MnAl in Pm-3m, +1.6% biaxial strain in the (110) plane, other dimensions held / GGA-PBEsol / average DOS within approximately ±0.2 eV of the Fermi level: 1.075 states/eV per atom / avg. Fermi velocity v_F: 2.508 10⁵ m/s / spin polarization near E_F: -81.49 % / maximum atom-resolved spin moment: 1.862 μ_B / strain energy: 7.198 meV atom⁻¹ / ⟨σ_∥⟩ (tension positive): 5.645 GPa [experimental value: unstrained MnAl (τ, P4/mmm): ordered moment = 1.94 μB (for Mn)]
Cu2Hg2Ga2TeS5 in P1 / GGA-PBEsol / computed bandgap energy: 0.00 eV